Simulation summary

r2SCAN on r2SCAN+rVV10 geometries gives a surface S atom (bonded to Zn, and to Si of the adsorbate; accepting 2 H bonds from S; 0.1 Å below the adsorbate-free surface's top heavy atom) beside the adsorbed product of the step S-H* + SiH3(NiPr2) → S-SiH3* + HNiPr2 on zinc-blende ZnS(110) with mixed molecular and dissociated H2S, one per top Zn, one third as SH and H (surface concentration Γ = 0.82 nm⁻²) (remark: the surface is metastable, as it has a lower form; the product may have lower forms) a ground-state Bader charge of S of -1.19 e and a Bader charge of S with the core hole (hole charge included) of -0.71 e.